{"formula": "IrZrSb", "sg": "#216", "xc": "r²SCAN", "largest principal effective mass of holes [m_e]": 0.59, "splitting between the top two valence bands at the VBM [eV]": 0.00, "smallest splitting between the lowest and next conduction bands near the conduction band minimum [eV]": 0.11, "minimum splitting between the top two valence bands near the VBM [eV]": 0.00}
{"formula": "NaSH", "sg": "#186", "xc": "r²SCAN+rVV10", "remark": "without LO-TO splitting", "highest phonon wavenumber at q = 0 (without LO–TO splitting) [cm^-1]": 2680}
{"formula": "Hf2TeI2", "sg": "R-3m", "xc": "r²SCAN+rVV10", "ΔH_f [eV per atom]": -0.67}
{"formula": "Co2NpU", "sg": "#198", "xc": "r²SCAN", "net magnetization [μ_B/atom]": 0.00}